Computed values

[r2SCAN-D4//PBE0-D3(BJ)] gas-phase reaction [Ga(NMe2)]2 → 2 Ga(NMe2) (remark: not checked against measurements): dissociation enthalpy (T = 298 K) = 86.4 kJ/mol
[ωB97M-V//PBE0-D3(BJ)] the gas-phase reaction [NbEt5]2 → 2 NbEt5 (remark: not checked against measurements; the dimer is a loose pair): dissociation enthalpy (T = 298 K) = 25.6 kJ/mol, reaction Gibbs free energy at 298 K and 1 bar = -30 kJ/mol, reaction Gibbs free energy at 500 K and 1 bar = -73 kJ/mol, reaction Gibbs free energy at 700 K and 1 bar = -116 kJ/mol